Calculated properties

DFT (PBEsol) predicts that Cu_4 supported on Si(100)(2×1)-Cl, two Cl per dimer (one on each dimer atom) (most stable structure located, not reacted with the substrate) (remark: the same calculation in r2SCAN+rVV10 missed its lab check; an atom lies within the surface; includes the cost of raising sunken adatoms to the surface; rests on an intact structure that is metastable against reacting with the surface) has an energy gain per atom on clustering of isolated adatoms (positive if clustering is favourable) of 0.35 eV and an energy required to detach a single atom from the cluster onto the bare surface as an isolated adatom of 0.50 eV.
DFT (PBEsol) gives Cu_3 cluster on the hydroxylated (-111) surface of monoclinic HfO2 with 2.3 nm⁻² terminal OH and 2.3 nm⁻² bridging OH (most stable structure located, not reacted with the substrate) (remark: the same calculation in r2SCAN+rVV10 missed its lab check) an energy gain per atom on clustering of isolated adatoms (positive if clustering is favourable) of 0.98 eV and an energy required to detach a single atom from the cluster onto the bare surface as an isolated adatom of 0.90 eV.
DFT (PBEsol) predicts that Ni_3 supported on β-Si3N4 (10-10) with 4.5 NH2 per nm² and 4.5 NH per nm² (most stable structure located, not reacted with the substrate) (remark: the same calculation in r2SCAN+rVV10 missed its lab check; may include a change of the surface itself; an atom lies within the surface; the flat form isn't level) has an energy gain per atom on clustering of isolated adatoms (positive if clustering is favourable) of 0.73 eV, an energy per atom relative to the bulk metal of 2.14 eV and an Eb = (E_slab + n E_atom − E_cluster/slab)/n of 3.32 eV.
HSE06+D3(BJ)//r²SCAN+rVV10 gives Ni_2 supported on non-terminated Ge(100) with a p(2×2) buckled-dimer structure (lowest-energy motif found, surface reactions not excluded) (remark: the same calculation in r2SCAN+rVV10 missed its lab check; an atom lies within the surface; the lowest form lies wholly beneath the top layer; it reacts with the surface, and a lower structure may well be missing) an energy gain per atom on clustering of isolated adatoms (positive if clustering is favourable) of -0.50 eV.
DFT (PBEsol) predicts that a 4-atom Pd nanocluster on a bare rutile TiO2(110) support (most stable structure located, not reacted with the substrate) (remark: the same calculation in r2SCAN+rVV10 missed its lab check; depends on the slab's thickness) has an energy gain per atom on clustering of isolated adatoms (positive if clustering is favourable) of 0.95 eV, an energy required to detach a single atom from the cluster onto the bare surface as an isolated adatom of 1.73 eV, an energy per atom relative to the bulk metal of 1.64 eV, an Eb = (E_slab + n E_atom − E_cluster/slab)/n of 2.81 eV and an energy required to break up into separate 2- and 2-atom clusters on the surface of 2.09 eV.
HSE06+D3(BJ)//r²SCAN+rVV10 predicts that Ti_2 on clean GaN(10-10) (most stable structure located, not reacted with the substrate) (remark: the same calculation in r2SCAN+rVV10 missed its lab check; the intact adatom is only metastable; rests on an intact structure that is metastable against reacting with the surface) has an energy gain per atom on clustering of isolated adatoms (positive if clustering is favourable) of 0.28 eV and an energy required to detach a single atom from the cluster onto the bare surface as an isolated adatom of 0.56 eV.